- Sn₂Sb₂Se₅ [P3̄m1, #164]: r²SCAN+rVV10 bulk elastic modulus 40 GPa